DFT results

## indium(III) nitride, Hg dopant on an In site (Hg_In), site fraction 1/18
SevenNet-l3i5 (machine-learned potential) results
substitution energy E_sub: 2.7 eV

## Hf3Se4Te2 (P-3m1), As substituting for Te, 1 in 8
PBE+D3(BJ) results
substitution energy E_sub: 0.8 eV

## ZnSnO3 (R3c), Sb substituting for Zn, 1 in 8
DFT (PBE) results
remark: doubtful
substitution energy E_sub: 2.3 eV

## ZrVC2 (P4/mmm, #123), P dopant on a C site (P_C) (next to 4 V and 2 Zr), site fraction 1/16
DFT (PBE) results
remark: doubtful: it includes the strain energy of another functional's geometry
substitution energy E_sub: -0.2 eV